Cd2Cr3IrS8 in C2/m was studied in r²SCAN, where its bulk modulus equals 70 GPa. hafnium oxide (HfO2) in Pbca, #61 was studied in r²SCAN, where its net moment equals 0.00 μB per atom. Within HSE, CsCaSiTe3 in P-31m, #162 is found to have a calculated band gap of 2.69 eV. Within r2SCAN+rVV10, NaAgSiS3 in P2_1, #4 (spin-unpolarized) is found to have an energy of formation of -0.81 eV per atom.